First-principles data

A neutral vacant Cs site in Cs2CuAuCl2Br4 (space group #139) (30-atom host supercell) was studied in r²SCAN, where its mean outward relaxation of the nearest neighbours around the defect equals 0.008 angstrom and its largest displacement magnitude among host-lattice atoms equals 0.068 angstrom.
A film, in (100) orientation, of Y2Ni2Sn (thickness t ≈ 7 Å (ordered-cell indices), Cu substitution at the outermost Ni sites) was studied in BEEF-vdW, where its work function Φ equals 3.3 eV.
The (10-10) surface plane of MgLaPd (space group #189) (d_slab = 6.6 Å) was studied in HSE, where its calculated energy gap equals 0.0 eV.
Within BEEF-vdW, a substitutional Nb impurity at the Cu site (site 2 of 2) in famatinite-type Cu3AsSe4 (substitution level 1/15) (remark: doubtful: it includes the strain energy of another functional's geometry) is found to have a ΔE_sub of -1.0 eV.
Within HSE, a film, in (101) orientation, of Ag2Cu3 (~8 Å thick, outermost Ag replaced by Ti) is found to have a calculated energy gap of 0.0 eV.
Within GGA-PBEsol, the (010) surface plane of HfTiNi2 (space group #11) (d_slab = 5.9 Å) is found to have a density of states within about 0.2 eV of the Fermi energy of 1.191 states/eV per atom.
The (11-20) surface plane of La2LuScO6 (space group #156) (d_slab = 7.4 Å) was studied in sX-LDA, where its ionization potential equals 5.2 eV.
Within HSE03, the (110) surface plane of RhNi4Al5 (space group #123) (d_slab = 8.2 Å) (remark: doubtful: it includes the strain energy of another functional's geometry) is found to have a surface energy σ of 1.8 J/m^2.
Ir4Al (space group #87) was studied in SevenNet-l3i5 (machine-learned potential), where its G_Hill equals 103.1 GPa, its VRH Young's modulus equals 279.5 GPa, its elastic stiffness constant C11 equals 417.2 GPa, its elastic stiffness constant C12 equals 267.7 GPa, its elastic stiffness constant C13 equals 281.9 GPa and its elastic stiffness constant C33 equals 401.3 GPa.
Within r2SCAN-L, a neutral O interstitial in HfTi3VN5 (space group Cm) (30-atom cell) is found to have a density of states within about 0.4 eV of the Fermi energy of 0.407 states/eV per atom.
Within AM05, vanadium monoboride (space group #11) is found to have a density of states within about 0.4 eV of the Fermi energy of 0.333 states/eV per atom.
Within HSE, the (110) surface plane of ScAgZn2 (space group #216) (d_slab = 6.8 Å) is found to have a density of states within about 0.2 eV of the Fermi energy of 0.397 states/eV per atom.
Within rSCAN, TaW2S5Se (space group #8) (remark: doubtful: it includes the strain energy of another functional's geometry) is found to have an E_f of -1.0 eV per atom.
Neutral C at an interstitial site in Sc3Ru2Au (space group #123) (24-atom host supercell) was studied in r²SCAN, where its density of states within about 0.4 eV of the Fermi energy equals 0.419 states/eV per atom.
Within GGA-PBEsol, a substitutional C impurity at the O site in Zr4O (space group #221) (substitution level 1/7) is found to have a density of states within about 0.4 eV of the Fermi energy of 0.814 states/eV per atom.
Within PET-OMat-S (machine-learned potential), BaAl2Sn2 (space group #139) is found to have a G_Hill of 9.43 GPa, a VRH Young's modulus of 26.10 GPa, an elastic stiffness constant C11 of 57.86 GPa, an elastic stiffness constant C12 of 29.24 GPa, an elastic stiffness constant C13 of 31.02 GPa and an elastic stiffness constant C33 of 42.58 GPa.